Formula	Symmetry	System	experiment	Method	Computed band gap [eV]
Ta2MoTe2	I4/mmm, no. 139	-	-	r2SCAN+rVV10	0.0
Li7AlNb2O10	P-1, no. 2	-	-	PBE0	6.3
Cd30InRuTe24Se8	Cmm2, no. 35	-	-	r2SCAN+rVV10	0.0
SrLuCuS3	Cmcm, no. 63	-	-	HSE	2.3
Lu5MgHf2N8	C2/m, no. 12	-	-	OFR2	0.0
Zn4B6O12Te	I-43m, no. 217	-	-	HSE	6.0
Hf2(CN2)N2	P-3m1, no. 164	-	-	HSE	3.5
InVTe2O8	P21/c, no. 14	-	-	HSE	4.1
Mg7MnInGa7Al8O32	P1	-	-	HSE	2.8
CsKSe2	Pmc21	-	-	HSE	2.2
Ba4Cu3O6(O2)	Cmcm, no. 63	-	-	r2SCAN+U+rVV10	1.6
K2PdAs2	Cmcm	-	-	HSE	1.5
Cs2CaH2F2	I4/mmm, no. 139	-	-	HSE	4.6
ZnCr(BO3)2	R-3	-	-	HSE	1.8
HgCd5Te2Se4	C2, no. 5	-	-	an optimally tuned hybrid with spin-orbit coupling	1.3
W2Mo3O15	P21, no. 4	NSP calculation	-	r2SCAN+U+rVV10	2.3
anti-ThCr2Si2-type La2BiO2	-	-	-	r²SCAN	0.0
Si(CN2)2	P-4n2, no. 118	-	-	HSE	5.5
Li4Cd2SnGeO8	Pm, no. 6	-	-	HSEsol	3.7
Os4PoTe7	R3, no. 146	-	-	HSE	0.4
CaTi3O7	P21/m	-	-	HSE	4.3
LaAgTa2O7	P4122, no. 91	-	-	HSE	3.1
Sr3Al2Ge3O12	Ia-3d, no. 230	-	-	HSE	5.3
LuRhO3 perovskite	-	-	band gap = 2.2 eV (perovskite, approximate value)	HSE	2.8